1. amorphous SiO2 with 1.4 free OH per nm², etch step (*O)Si(OH)3 + H2O(g) → *OH + Si(OH)4(g) (H2O breaking the last Si-O back bond; once the site has reacted with 2 H2O), at the Si that starts bonded to O at 1.61, O at 1.63, O at 1.63 and O at 1.63 Å, whose 1.63 Å bond breaks, 1.45 nm² cell: rev-vdW-DF2//r²SCAN+rVV10 (remark: not checked against measurements; one patch of a glass that a learned potential made; one site of one small amorphous model; the reference surface relaxed to a lower form; the surface is metastable, as it has a lower form) adsorption energy before reaction (negative if bound) -0.68 eV, reaction energy (from the separated reactants to the separated products) 0.89 eV, reaction energy (from the separated reactants to the adsorbed products, before desorption) -0.19 eV, desorption energy of the gaseous product 1.08 eV